Simulation summary

When an O-vacancy complex with 2 N in place of 2 neighboring O, near the interface between amorphous SiO2 and the amorphous InGaZnO4 beneath it (z = 0.7 Å into amorphous InGaZnO4, with z = 0 at interface 2) is calculated with DFT (r2SCAN) (remark: one site in one model; a lower structure may be missing; its depth differs with its charge; not checked against measurements), the E_pass (N2 and O2 molecular references, < 0 if exothermic) at EF = E_midgap of amorphous InGaZnO4 is 9.04 eV.